The (100) surface plane of Bi3Ca2In2 (space group C2/m, monoclinic) (slab thickness = 8.1 Å) was studied in HSE (remark: doubtful: it includes the strain energy of another functional's geometry), where its surface energy equals 0.5 J/m².
The (001) surface plane of Fe2Pd5 (space group C2/c, monoclinic) (slab thickness = 7.0 Å) was studied in HSE (remark: doubtful: it includes the strain energy of another functional's geometry), where its surface energy equals 1.6 J/m².
The (100) surface plane of C2Hf4N3Zr (space group C2/m, monoclinic) (slab thickness = 18.6 Å) was studied in PET-OMAD-S (machine-learned potential), where its surface energy equals 3.0 J/m².
The (100) surface plane of B4NbTi2 (space group Immm, orthorhombic) (slab thickness = 7.6 Å) was studied in r²SCAN, where its surface energy equals 3.5 J/m².
Within PET-MAD-S 1.6 (machine-learned potential), the (10-11) surface plane of IrRu4 (space group R-3m, rhombohedral) (slab thickness = 9.2 Å) is found to have a surface energy of 3.0 J/m².
Within GGA-PBEsol, the (100) surface plane of AgAuCl6Fr2 (space group I4/mmm, tetragonal) (slab thickness = 3.6 Å) is found to have a surface energy of 0.1 J/m².
The (101) surface of BaAl2Ge2 (space group I4/mmm) (12.1 Å film) was studied in DFT-LDA (remark: doubtful: it includes the strain energy of another functional's geometry), where its surface energy equals 0.9 J/m².
Within GGA-PBEsol, the (10-10) surface plane of Al6CoGe2 (space group P-62m, hexagonal) (slab thickness = 5.7 Å) is found to have a surface energy of 0.9 J/m².